DFT results

According to r2SCAN+rVV10, the (100) facet of gallium(III) selenide [Cmc2₁] has a surface energy γ of 0.51 J/m².
In experiments on CaCO3 (R-3c), the surface energy is 0.23 J/m² (single crystal, solid-vapour). According to r²SCAN, the (112) facet of aragonite calcium carbonate [Pnma] has a surface energy γ of 0.60 J/m².
At the r²SCAN level, the (213) facet of Pt₂PdTa [I4/mmm] shows a surface energy γ of 2.42 J/m².
According to r²SCAN, the (011̄3) facet of alpha-Zr₂N₂S has a surface energy γ of 1.32 J/m².
At the r2SCAN+rVV10 level, the (010) facet of Cd₅P₂I₄ [C222] shows a surface energy γ of 0.24 J/m².
At the r²SCAN level, the (101) facet of copper aluminum disulfide [P4̄2c] shows a surface energy γ of 0.75 J/m².
According to r²SCAN, the (112) facet of Ag₂CuGe₂Si₃P₆ [I4̄2m] (remark: may be polar) has a surface energy γ of 0.98 J/m².
According to r²SCAN, the (001) surface of Tl2Cd2O3 [P21/c] has a surface energy γ of 0.23 J/m².
According to r²SCAN, the (0001) surface of Cu2SCl [P-3m1] has a surface energy γ of 0.03 J/m².
At the r²SCAN level, the (21-31) surface of TiGe2 [P6222] shows a surface energy γ of 1.44 J/m².
Experiment gives TiO2 (brookite, Pbca) a mean surface energy of 1 J/m² (calorimetry). According to r²SCAN, the (031) facet of brookite (titanium dioxide) has a surface energy γ of 0.98 J/m².
At the r2SCAN+rVV10 level, the (100) facet of Al₂InSb₃ [Cmc2₁] shows a surface energy γ of 0.60 J/m².